Computed values

Q: What does r²SCAN with a full core hole give for an O atom (neighbours Ga at 1.84 Å (which has 4 O), Ga at 1.96 Å (4 O), In at 2.08 Å (4 O)) in a-InGaZnO4 at a low density of 4.75 g/cm³ (quenched sample no. 6, free of defects, convolved with a 1 eV broadening function, energies calibrated on the observed peak of ZnO) (remark: not checked against measurements; a learned potential made the glass)?
A: The O K-edge XAS peak cross-section (1st of 3 peaks) is 1.11 Mb, the absolute height of the 2nd of 3 peaks in the oxygen K-edge absorption spectrum is 0.97 Mb and the O K-edge absorption cross section at the 3rd of 3 peaks is 0.58 Mb.